Computed values

CsScMnBr6 in P312, (11-20) surface, 3.4 Å film
functional: HSE06 hybrid DFT
average nearest-neighbor distance: 2.587 Å
film thickness t from the outermost nuclear positions: 3.567 Å
shortest interatomic contact: 2.432 Å

Pb₂GeBr₆ in P3̄1m, sheet, 1 layer
functional: r2SCAN+rVV10
average nearest-neighbor distance: 2.876 Å
thickness d from the bottommost to the topmost atom: 3.327 Å
a: 7.362 Å

B₃N₂P(100) in I4̄m2, 6.9 Å film
functional: r2SCAN meta-GGA
average nearest-neighbor distance: 1.603 Å
film thickness t from the outermost nuclear positions: 6.317 Å
shortest interatomic contact: 1.508 Å

Ni₃AsS, (010) film, about 13 Å thick (on the ordered crystal's own axes), with Se for the outermost S
functional: DFT (PBEsol)
average nearest-neighbor distance: 2.237 Å
thickness d from the bottommost to the topmost atom: 11.59 Å
nearest-neighbor distance between a substituted site and the rest of the film: 2.296 Å